Ba₂BiNbO₆ (space group #225) by r2SCAN -> total magnetic moment per atom 0.0 μ_B/atom